DFT results

With MGGAC, we obtain for InGaSeTe in P3m1 a calculated largest energy gap near the Fermi level of 0.954 eV and a calculated highest occupied to lowest unoccupied eigenvalue gap of 0.954 eV.

With r2SCAN+D3(BJ), we obtain for C_O (next to 1 Ta) in cubic Ba4CaTa3O12 in Im-3m (C doping level: 4.17%) a D(E) averaged from about 0.4 eV below to about 0.4 eV above EF of 0.007 states/eV per atom.

Calculations on I_Te (3-fold site) in rhombohedral MgGa2Te4 in R-3m (I doping level: 6.25%) with vdW-DF2 yield a calculated highest occupied to lowest unoccupied eigenvalue gap of 0.000 eV.

Calculations on orthorhombic Ca2GeTe3 in Immm with DFT-LDA yield a G_VRH of 30.66 GPa, a Hill-averaged Young's modulus of 75.92 GPa, a VRH Poisson's ratio of 0.238, a polycrystalline longitudinal elastic wave velocity vl of 4.171 km/s, a S-wave velocity of the polycrystalline material of 2.446 km/s and a Debye temperature from elastic constants of 263.0 K.

Calculations on neutral V_S in rhombohedral H3SBr in R3m (35-atom supercell, elemental reference states) with r2SCAN+D3(BJ) yield a formation energy of 1.34 eV.

Calculations on Si_P (site 3 of 4) in tetragonal Ga4Al3P7 in I-4m2 (Si doping level: 14.3%) with r2SCAN meta-GGA (remark: doubtful) yield a total spin moment ms of the cell of 0.143 Bohr magnetons and a largest on-site spin moment of 0.059 Bohr magnetons.

Calculations on orthorhombic YCu3Al2 in Cmmm with HSE06 hybrid DFT yield a D(E) averaged from about 0.4 eV below to about 0.4 eV above EF of 0.323 states/eV per atom.

With r2SCAN+D3(BJ)-ATM, we obtain for neutral V_Cu in tetragonal BaCuGa3 in I4mm (25 atoms/cell) a D(E) averaged from about 0.4 eV below to about 0.4 eV above EF of 0.410 states/eV per atom.

Calculations on the (0 1 0) face of monoclinic In2ZrF6 in C2/m (3.9 Å slab) with HSE06 hybrid DFT yield a surface energy per unit area of 0.15 J/m².

With PET-OMat-S (machine-learned potential), we obtain for cubic TaRu2Fe in Fm-3m an atomic volume of 14.7 Å3/atom.

Calculations on Cu_Pd (site 5 of 5) in tetragonal MnPd12Au3 in P4/mmm (1/24 substitution) with r2SCAN meta-GGA yield a D(E) averaged from about 0.4 eV below to about 0.4 eV above EF of 0.973 states/eV per atom, a spin polarization ratio near the Fermi energy of -8.11 % and a largest on-site spin moment of 4.267 Bohr magnetons.

Calculations on trigonal Pt5S4Se6 in P3m1 with optB88-vdW yield a calculated highest occupied to lowest unoccupied eigenvalue gap of 0.000 eV.